crystal & space group & theory & result \\
\hline
MgCr2Te4 & Fd-3m & HSE06 & computed smallest direct gap 1.31 eV \\
Fe3GaVO8 & Cm & r2SCAN+U & theoretical density 4.66 g cm⁻³; ΔE vs. competing phases 28 meV/atom \\
NiCo$_2$O$_4$ & Imma & r2SCAN+U & ΔH$_f$ -1.20 eV per atom \\
MgTiCo2B8 & Amm2 & r2SCAN & theoretical density 4.66 g cm⁻³; ΔE vs. competing phases 85 meV/atom; cohesion energy 5.82 eV per atom; density of states at the Fermi level 0.28 per eV per atom \\